First-principles data

Calculations on the gas-phase protolysis Pt(CH3)3Cp + HI → Pt(CH3)3I + CpH with transition-state theory with Eckart tunneling on PW6B95-D3(BJ)//ωB97X-D3(BJ) (remark: the same calculation in ωB97M-V missed its lab check on rates) yield a log10(k_∞/cm³ molecule⁻¹ s⁻¹) at 100 °C of -24.0, a log10(k_∞/cm³ molecule⁻¹ s⁻¹) at 200 °C of -21.9, a log10(k_∞/cm³ molecule⁻¹ s⁻¹) at 300 °C of -20.5 and a log10(k_∞/cm³ molecule⁻¹ s⁻¹) at 400 °C of -19.6.
With HSE06//r2SCAN+rVV10, we obtain for the germanium (110) surface, fully hydrogen-terminated with one H per top Ge atom, after adsorbing 0.7 HF per nm² (lateral cell area of 1.36 nm²) (remark: a rebuilt layer, which a real surface needn't reach; r2SCAN+rVV10 missed its lab check on level shifts) a HOMO level of the slab's upper half relative to vacuum of -5.06 eV and a LUMO level of the upper half of the slab relative to vacuum of -3.64 eV.